gas-phase electron-impact dissociative ionization PtF$_{3}$ + e⁻ → F⁺ + PtF$_{2}$ + 2e⁻
functional: B2GP-PLYP-D3(BJ)//ωB97X-D3(BJ)
remark: not checked against measurements
thermochemical threshold energy at 0 K: 19.56 eV

Ta single atom + V_Se(top) in free-standing 1T-HfSe$_{2}$ monolayer
functional: rev-vdW-DF2 on r²SCAN+rVV10 geometries
remark: the same calculation in r2SCAN+rVV10 missed its lab check
binding energy (at its deepest site, against the free atom, positive if bound): 5.56 eV
energy relative to an adatom on the pristine sheet (at its deepest site): -0.37 eV

reduced-density amorphous InGaZnO$_{4}$ (ρ = 4.75 g cm⁻³), Zn atom (bonded to 4 O; 2.86 Å from the defect) at an O vacancy (charge +2; the missing O was bonded to 1 Ga and 2 Zn; nearest metals Ga at 2.5 Å, Zn at 2.8 Å, Zn at 2.9 Å, In at 3.0 Å and Ga at 3.7 Å)
functional: r2SCAN
remark: such values missed their lab check; a learned potential made the glass
quadrupole coupling C_Q of ⁶⁷Zn: 26.9 MHz
field-gradient asymmetry η: 0.55

O at the Σ27 (115)[1-10] symmetric tilt grain boundary in fcc Cu, interstitial occupancy, solute areal density of 3.01×10¹⁴ cm⁻²
functional: r2SCAN
remark: may depend on the cell's size
shortest O-Cu distance: 1.96 Å
Bader charge of the O solute: -1.12 e
expansion normal to the boundary, relative to the clean one: 0.20 Å

Mo(110) with 8.0×10¹⁴ O/cm² on its terrace, etch step *MoO2 + *O → MoO3(g) (the Mo is an adatom, and takes O from the terrace), surface unit cell of 1.12 nm²
functional: rev-vdW-DF2//r²SCAN+rVV10
remark: not checked against measurements
reaction energy (to the separated products): 5.12 eV
reaction energy (to the adsorbed products, before desorption): 0.35 eV
desorption energy of the gaseous product: 4.77 eV
reaction energy (to the adsorbed product in its lowest form found): 0.02 eV
desorption energy of the gaseous product (from its lowest adsorbed form found): 5.10 eV

the reaction Al(CH3)Cl2* → AlCl2* + CH3* on Ru(0001)
functional: RPBE//rev-vdW-DF2
remark: this method puts whole depositions too far uphill; a bond is so stretched that an adsorbate may be little more than its pieces
reaction energy (each species adsorbed separately): -0.13 eV

beta-Si$_{3}$N$_{4}$, hydrogen interstitial defect complexed with a hydrogen interstitial defect (H$_{i}$–H$_{i}$), charge -1, spin 1/2, about Cs symmetry, nucleus: N with 3 Si at 1.71 to 1.75 Å, 1.75 Å from the atom with the most spin, mean of 2 alike, the higher in isotropic coupling's size of 2 such
functional: DD-PBE0 on HSE06 geometries
remark: this charge is never the stable one
isotropic ¹⁴N hyperfine coupling a: 40.7 MHz
axial ¹⁴N hyperfine coupling b (A∥ = a + 2b): 1.36 MHz
quadrupole coupling eQVzz/h of ¹⁴N: -2.15 MHz
net spin on the atom (in its Voronoi cell): 0.059 electrons

SiGe (F-43m) with Bi on 1.56% of the Ge sites (3.7×10²⁰ cm⁻³), ordered alloy, periodic array of neutral dopants, at the undoped r2SCAN lattice, no spin-orbit coupling
functional: HSE06 on r²SCAN geometries
remark: not checked against measurements
dopant scattering potential for electrons (rms matrix element times cell volume, between states 0.57 Å⁻¹ apart and 0.04 eV from the band edge): 34 eV Å³

[Sn(HO$_{2}$)$_{2}$(OH)$_{4}$]2- + H$_{2}$O$_{2}$ = [Sn(HO$_{2}$)$_{3}$(OH)$_{3}$]2- + H$_{2}$O (aqueous), ligand, in any protonation state: peroxide
functional: DLPNO-CCSD(T)/CBS//B3LYP-D4 plus ωB97M-V/SMD solvation with no outer waters
remark: not checked against measurements, and ωB97M-V/SMD's mean absolute error on binding constants is 8.1 log units
log10 of the equilibrium constant at 25 °C: 0.5

gaseous ScH3, name: scandium trihydride
functional: binary-encounter-Bethe (BEB) theory on Hartree-Fock orbitals with an ωB97M-V threshold
remark: not checked against measurements; Hartree-Fock's electronic state may differ from DFT's
total electron-impact ionization cross section at 100 eV: 5.36 Å²
total electron-impact ionization cross section at 200 eV: 4.01 Å²
total electron-impact ionization cross section at 500 eV: 2.27 Å²
total electron-impact ionization cross section at 1000 eV: 1.36 Å²

Si(100)-(2×1), with one Cl on each dimer atom, reaction Si2H6 → SiH2(SiH3)* + H* (opening one of the surface's Si-Si bonds), 1.18 nm² cell
functional: ωB97M-V//r²SCAN+rVV10
remark: r2SCAN+rVV10 missed its lab check on barriers; a higher saddle may lie on the way; a lower, reacted state exists
activation barrier (from the adsorbed state): 2.31 eV

corundum (Al$_{2}$O$_{3}$), fluorine dopant on an oxygen site complexed with an oxygen vacancy (FO–VO), charge 0, spin 1/2, about C1 symmetry, nucleus: Al with 4 O at 1.84 to 1.97 Å and 1 F at 2.07 Å, 2.62 Å from the atom with the most spin
functional: DD-PBE0 on HSE06 geometries
remark: the isotropic part lacks core polarization
isotropic ²⁷Al hyperfine coupling a: 714 MHz
axial ²⁷Al hyperfine coupling b (A∥ = a + 2b): 25.4 MHz

face-centred cubic rhodium (111) surface carrying one carbon adatom per surface cell, surface unit cell of area 100 Å²
functional: r2SCAN
remark: not checked against measurements
fraction of reflected electrons that keep their in-plane wavevector: 0.65
fraction of electrons reflected into another band: 0.38

isolated neutral O–Ga atom pair, lowest electronic state found, relative to the separated-atom limit
functional: scalar-relativistic MP2
remark: not checked against measurements; less sure, as one determinant describes the pair poorly
interaction energy (0.3 Å apart): 2041.7 eV

amorphous SiO2 with 4.1 OH per nm², reaction [C7H18NO2Si]* + Ru(tmm)(CO)3 → [C7H18NO2Si]Ru(tmm)(CO)2* + CO (Ru(tmm)(CO)3 = tricarbonyl(trimethylenemethane)ruthenium) at a full inhibitor layer of (3-aminopropyl)triethoxysilane (bound by APTES + H* → SiC7H18NO2* + C2H6O; 1.4 per nm²), 1.45 nm² cell
functional: HSE06-D3(BJ)//r²SCAN+rVV10
remark: not checked against measurements; one patch of a glass that a learned potential made; other bonds change too; the slab has a lower form
reaction energy (from the separated reactants to the adsorbed products): 0.22 eV
reaction energy (from the separated reactants to the separated products): 0.23 eV

V_N near the interface of coherently strained Al$_{0.25}$Ga$_{0.75}$N on GaN(0001), in Al$_{0.25}$Ga$_{0.75}$N, 6.1 Å from interface 1 (GaN (0001), Ga face, against Al$_{0.25}$Ga$_{0.75}$N), 1 Al + 3 Ga neighbours
functional: HSE06
remark: one site in one model
net spin moment (charge state +1): 0.00 μB
shortest distance across the vacancy, Ga-Ga (charge state +1): 3.17 Å

Langmuir–Hinshelwood step acac(a) + CH$_{3}$CH$_{2}$OH(a) → Hacac(a) + CH$_{3}$CH$_{2}$O(a) over Co(0001), Hacac: acetylacetone (enol), acac: acetylacetonate
functional: harmonic transition-state theory on r²SCAN+rVV10//rev-vdW-DF2
remark: the same calculation in rev-vdW-DF2 missed its lab check on barriers
log10 of the forward rate constant in s⁻¹ (200 °C, per site at unit coverages): 11.3
log10 of the forward rate constant in s⁻¹ (300 °C, per site at unit coverages): 11.4
log10 of the forward rate constant in s⁻¹ (400 °C, per site at unit coverages): 11.5
log10 of the backward rate constant in s⁻¹ (300 °C, per site at unit coverages): 11.0

cleavage of the InCl$_{2}$(PH$_{3}$)–Cl bond in gas-phase InCl$_{3}$(PH$_{3}$)
functional: CCSD(T)//ωB97X-D3(BJ)
remark: not checked against measurements
bond dissociation energy at 0 K: 3.94 eV

Cu$_{2}$O(100) representing native copper oxide (bridging OH density 5.6 nm⁻²) versus a-SiO$_{2}$ (OH density 4.1 nm⁻²), initial uptake of tricarbonyl(trimethylenemethane)ruthenium after the inhibitor aniline (100 Pa; a layer with a one-molecule gap in each cell wherever it stays), precursor pressure at the surface 10 Pa
functional: transition-state theory on r²SCAN+rVV10 (no better than guessing on published processes)
remark: this method missed its lab check on sticking probabilities; first steps on ideal surfaces, not a film's selectivity; one patch of a glass that a learned potential made; the reference surface relaxed to a lower form; the slab has a lower form; this approach missed its lab check on selectivity; uptake on oxidised Cu is rough
log10 of the uptake rate on oxidised Cu over that on SiO2 (150 °C): -11.6

OH-terminated m-HfO$_{2}$($\bar{1}$11) (terminal OH: 2.3 nm⁻², bridging OH: 2.3 nm⁻²), O atom (in C9H17HfN2O3; bonded to 2 O) of the adsorbed product of the step O-Hf(C5H5)(NMe2)2* + O3 → O-Hf(C5H5)(NMe2)(NMeCH2-OOOH)* (earlier: HfCp(NMe2)3 binds at O-H and loses NMe2 as HNMe2), θ = 0.76 nm⁻²
functional: HSE06 ΔSCF on r²SCAN+rVV10 geometries
remark: not checked against measurements; the product may have lower forms; less sure, as electrons probably drifted into a level that the hole pulls down
core-level O 1s binding-energy shift (relative to O bonded to 2 O in gaseous O3): -7.33 eV

gas-phase dissociative electron attachment e⁻ + In(vinyl) → In + C2H3⁻
functional: PBE0-D3(BJ)//ωB97X-D3(BJ)
remark: not checked against measurements
thermochemical threshold energy at 0 K: 1.97 eV

H$_{3}$PO$_{4}$-induced Si–O bond rupture in the HSQ model compound SiH$_{2}$(OSiH$_{3}$)–OSiH$_{3}$ in aqueous media, 3 added explicit waters, c(etchant) = 1 mol/L, along the associative path
functional: PBE0-D3(BJ)/SMD//B3LYP-D4
remark: this method missed its lab check
Gibbs energy of the reactant complex relative to the separated reactants (25 °C): 28.5 kJ/mol
Gibbs energy of the first transition state relative to the separated reactants (Si-O forms, 25 °C): 64.1 kJ/mol
Gibbs energy of the first intermediate relative to the separated reactants (adduct, 25 °C): 59.8 kJ/mol
Gibbs energy of the second transition state relative to the separated reactants (H transfer, 25 °C): 61.9 kJ/mol
Gibbs energy of the second intermediate relative to the separated reactants (adduct, 25 °C): 60.4 kJ/mol
Gibbs energy of the product complex relative to the separated reactants (25 °C): 32.6 kJ/mol

an O vacancy with added N near the interface of amorphous Al2O3 on amorphous InGa3Zn2O8, 4.9 Å into the amorphous InGa3Zn2O8 from interface 1
functional: TASK
remark: one site in one model; the glass itself may hold the carrier; the same calculation in HSE06 missed its lab check
transition level above valence band of amorphous InGa3Zn2O8 (+1/0): 0.91 eV
transition level above valence band of amorphous InGa3Zn2O8 (0/-1): 1.78 eV

aluminum nitride (AlN) [P6$_{3}$mc], ordered alloy formed by replacing 1 out of every 6 Al atoms with B, wurtzite, charge-neutral Al$_{5}$BN$_{6}$ supercell, space group P31m, uniaxial tension along [0001], other stress components relaxed
functional: PBEsol
remark: not checked against measurements; earlier instabilities weren't tested
ideal tensile strength (first peak of the true stress): 30.7 GPa
engineering tensile strain at the peak stress: 10 %
change in the ideal tensile strength from the pure host's: -25.3 %

N_O defect in a-In-Zn-O (In/Zn = 1/2), charge -1, as a nitride ion, with N bonded to In at 2.08 Å, In at 2.10 Å, In at 2.19 Å, In at 2.20 Å
functional: r2SCAN
remark: a learned potential made the glass
highest harmonic wavenumber of the defect's atoms, with the host held: 641 cm-1
Bader charge of that N: -1.52 e

interstitial O in amorphous In-Ga-O with an In/Ga atomic ratio of 1/5, where, in charge state 0, a peroxide bond joins an O with 1.99 and 2.07 Å bonds to Ga and an O with 1.88 and 2.34 Å bonds to Ga, E$_{F}$ at the conduction band bottom, referenced to half the energy of O$_{2}$
functional: DD-PBE0
remark: a learned potential made the glass; not checked against measurements, and a related check on crystals missed; a single hole may be bound too weakly; one site in one model; a lower form of another sort isn't counted
formation energy (charge -1): -1.15 eV

amorphous 2:1:1 indium-gallium-zinc oxide, In atom (bonded to 6 O; 3.82 Å from the defect) at an O vacancy holding one H (charge +1; as H on metal; the missing O was bonded to 3 In and 1 Ga; nearest metals In at 2.0 Å, Ga at 2.0 Å, In at 2.7 Å, In at 3.3 Å and Ga at 3.6 Å)
functional: HSE06 on r²SCAN geometries
remark: such values missed their lab check, which had only other elements; a learned potential made the glass
quadrupole coupling C_Q of ¹¹⁵In: -211 MHz

OH-terminated a-WO$_{3}$ (4.1 OH/nm²) as a model for tungsten native oxide, reaction O-H* + Ru(EtCp)2 → O-Ru(EtCp)* + EtCpH (Ru(EtCp)2 = bis(ethylcyclopentadienyl)ruthenium) at a full inhibitor layer of bis(dimethylamino)dimethylsilane (bound by SiMe2(NMe2)2 + 2 H* → SiC4H13N* + C2H7N; 2.0 per nm²), less one molecule per cell,, 1.46 nm² surface unit cell
functional: r²SCAN+rVV10
remark: not checked against measurements; one patch of a glass that a learned potential made
reaction energy (from the separated reactants to the adsorbed products): 0.61 eV
reaction energy (from the separated reactants to the separated products): 0.88 eV

Al-Mo compound Al$_{8}$Mo$_{3}$ [C2/m], V_Al-V_Mo divacancy, beta = 101°
functional: RPBE
remark: not checked against measurements; uses lower magnetic states in which it wasn't relaxed
binding energy (positive if they attract) (Al vacancy and Mo vacancy): 0.69 eV

clean W(110) surface, reaction Ru(acac)2(CO)2 → Ru(acac)(CO)2* + acac* (Ru(acac)2(CO)2 = bis(acetylacetonato)dicarbonylruthenium), 1.48 nm² surface unit cell
functional: rev-vdW-DF2//r²SCAN+rVV10
remark: r2SCAN+rVV10 missed its lab check on barriers; crowded by its periodic images; the saddle covers only part of the step
transition-state energy (relative to the separated reactants): -5.16 eV

the gas-phase ion-pair formation e⁻ + Mo(PhEt)2 → Mo(PhEt)⁻ + PhEt⁺ + e⁻, PhEt: ethylbenzene
functional: r²SCAN-D4//ωB97X-D3(BJ)
remark: not checked against measurements
thermochemical threshold energy at 0 K: 11.49 eV

germanium-doped wurtzite Al$_{0.67}$Sc$_{0.33}$N (6.25% of the cation sites) with 2.08% compensating cation vacancies, zero stress, one Al$_{28}$Sc$_{16}$Ge$_{3}$N$_{48}$ SQS supercell, best unconstrained minimum-energy path found for switching 48 f.u.
functional: PBEsol
remark: not checked against measurements
switching barrier: 59.7 meV per formula unit